## (011) InGa$_{2}$AlO$_{6}$ surface (Pna2$_{1}$, #33)
DFT-r2SCAN results
E$_{surf}$: 1.17 J/m^2

## HfZrAu2Ga2 (P-6m2), (10-13) surface
DFT-r2SCAN results
E$_{surf}$: 1.76 J/m^2

## NaGeTaO5 (C2/c), (20-1) surface
DFT-r2SCAN results
E$_{surf}$: 1.21 J/m^2

## Mo2MnB2 (P4/mbm), (310) surface
DFT-r2SCAN results
E$_{surf}$: 3.20 J/m^2

## (0001) InSiS$_{3}$ surface (P-31m, #162)
DFT-r2SCAN results
E$_{surf}$: 0.03 J/m^2

## LiSrAs (Pnma), (100) surface
DFT-r2SCAN results
E$_{surf}$: 0.79 J/m^2

## (021) Ba$_{2}$GaN surface (Cmcm, #63)
DFT-r2SCAN results
E$_{surf}$: 0.23 J/m^2

## (10-10) Ag$_{3}$AuS$_{2}$ surface (R-3m, #166)
DFT-r2SCAN results
E$_{surf}$: 0.25 J/m^2

## (0001) Rb$_{3}$Bi$_{2}$I$_{6}$Cl$_{3}$ surface (P-3m1, #164)
r2SCAN+rVV10 results
E$_{surf}$: 0.09 J/m^2

## (100) rocksalt YC surface
DFT-r2SCAN results
E$_{surf}$: 1.16 J/m^2

## (010) Cu$_{2}$CdSiSeS$_{3}$ surface (Cm, #8)
DFT-r2SCAN results
E$_{surf}$: 0.60 J/m^2

## (01-1) TiTa$_{2}$O$_{6}$ surface (P-1, #2)
DFT-r2SCAN results
E$_{surf}$: 1.39 J/m^2

## (021) AgCuGeSe$_{3}$ surface (Cc, #9)
DFT-r2SCAN results
E$_{surf}$: 0.33 J/m^2

## (11-24) EuYIn surface (P6$_{3}$/mmc, #194)
DFT-r2SCAN results
E$_{surf}$: 0.88 J/m^2

## Fe4AlSi3 (R3), (11-20) surface
DFT-r2SCAN results
E$_{surf}$: 2.12 J/m^2

## (102) Cu$_{2}$ZnGeTe$_{4}$ surface (I-4, #82)
r2SCAN+rVV10 results
E$_{surf}$: 0.55 J/m^2

## (211) SrRh$_{4}$As$_{2}$ surface (P4$_{2}$/mnm, #136)
DFT-r2SCAN results
E$_{surf}$: 1.30 J/m^2

## Sc2SbS (Pnma), (102) surface
DFT-r2SCAN results
E$_{surf}$: 0.95 J/m^2

## (20-3) La$_{5}$Te$_{5}$S$_{2}$ surface (C2/m, #12)
r2SCAN+rVV10 results
E$_{surf}$: 0.62 J/m^2

## wurtzite-stannite Ag2ZnGeS4 (120)
r2SCAN+rVV10 results
E$_{surf}$: 0.40 J/m^2

## (10-13) NdZnIn surface (P6$_{3}$/mmc, #194)
DFT-r2SCAN results
E$_{surf}$: 1.02 J/m^2

## (110) Sc$_{2}$Co$_{5}$GaB$_{2}$ surface (P4/mbm, #127)
DFT-r2SCAN results
E$_{surf}$: 2.41 J/m^2

## (021) Ba$_{3}$O surface (Cmme, #67)
DFT (LDA) results
E$_{surf}$: 0.29 J/m^2

## (01-15) Ba$_{4}$O$_{3}$ surface (R-3m, #166)
r2SCAN+rVV10 results
E$_{surf}$: 0.44 J/m^2

## orthorhombic PtSi (Pnma), (101) surface
DFT (LDA) results
E$_{surf}$: 1.68 J/m^2

## (001) Ag$_{2}$MgSnTe$_{4}$ surface (I-42m, #121)
DFT-r2SCAN results
E$_{surf}$: 0.21 J/m^2

## NbIr (Pmma), (011) surface
DFT-r2SCAN results
E$_{surf}$: 2.53 J/m^2

## (114) Pd$_{5}$InAl$_{2}$ surface (I4/mmm, #139)
DFT-r2SCAN results
E$_{surf}$: 1.38 J/m^2

## (110) BaCu$_{2}$Se$_{2}$ surface (Pnma, #62)
DFT-r2SCAN results
E$_{surf}$: 0.55 J/m^2

## CuCrO4 (Cmcm), (112) surface
r2SCAN+U+rVV10 results
E$_{surf}$: 0.58 J/m^2

## Mn2ScO4 (Imma), (211) surface
DFT-r2SCAN results
remark: may be polar
E$_{surf}$: 1.17 J/m^2

## (121) perovskite GdGaO$_{3}$ surface
DFT-r2SCAN results
E$_{surf}$: 1.37 J/m^2